When the reaction MoCl5 → MoCl4* + Cl* at a full inhibitor layer of (dimethylamino)trimethylsilane (bound by SiMe3(NMe2) → SiC3H9* + C2H6N*; 0.7 per nm²) on a-SiO2 in the dried state (surface concentration of free OH: 1.4/nm²) with Si sites that are strained and exposed (surface cell area 1.45 nm²) is calculated with r2SCAN+rVV10 (remark: one patch of a glass that a learned potential made; the slab has a lower form), the Bader charge of the reacting Si atom at the transition state is 3.25 e, the Bader charge of the reacting O atom at the transition state is -1.49 e, the Bader charge of the reacting Mo atom at the transition state is 2.17 e and the Bader charge of the reacting Cl atom at the transition state is -0.62 e.